First-principles data

* triclinic Tl2SeSO5 [P1, No. 1]: DFT-HSE06 volume per atom 20.8 A^3/atom
* triclinic ZnIn3BiTe4 [P1, No. 1]: DFT-HSE06 calculated Eg^dir 1.225 eV
* VAuGa [P-62m]: PBEsol+DMFT (remark: not the ground state) maximum long-time d-shell magnetic moment in the paramagnetic phase 2.669 Bohr magnetons, maximum short-time (τ = 0) d-shell moment 3.043 Bohr magnetons
* Tl2GeS [I-42d]: r2SCAN+SOC volume per atom 29.9 A^3/atom
* cubic K2ZrRuO6 [Fm-3m, No. 225]: DFT-PBEsol bulk modulus K 170 GPa
* Ir4Ga4AlB [C2/m]: DFT-PBEsol average DOS within approximately ±0.2 eV of the Fermi level 0.292 states/eV per atom, arithmetic mean of the Voigt and Reuss shear moduli 57.50 GPa, Young's modulus E in the Hill approximation 156.5 GPa, Hill-averaged Poisson ratio 0.360, polycrystalline longitudinal sound velocity 4.593 km/s, transverse sound velocity vt of the polycrystalline aggregate 2.145 km/s
* tetragonal CoZn3 [I4/mmm, No. 139]: PET-OMat-S (machine-learned potential) lowest zone-centre optic mode frequency (negative when imaginary) 126.4 1/cm
* orthorhombic SrSn4SeS4 [Imm2, No. 44]: DFT-PBEsol E_form -0.80 eV atom⁻¹
* rhombohedral KNa2Cu3P2 [R-3m, No. 166]: DFT-r2SCAN E_form -0.44 eV atom⁻¹
* trigonal WSSe [P-3m1, No. 164], (0001) in-plane biaxial strain of -1.6%: PET-OMat-S+D3(BJ) (machine-learned potential) strain energy 7.653 meV atom⁻¹, mean in-plane normal stress in the tension-positive convention -4.181 GPa
* trigonal Nb2TiSiC4 [P3m1, No. 156], ε_[11-20] = +0.8%, uniaxial: SevenNet-l3i5 (machine-learned potential) lowest zone-centre optic mode frequency (negative when imaginary) 83.89 1/cm
* rhombohedral ordered In0.25Al0.75As0.25Sb0.75 [R3m, No. 160]: GW (G0W0 from r2SCAN) calculated VBM–CBM gap 0.57 eV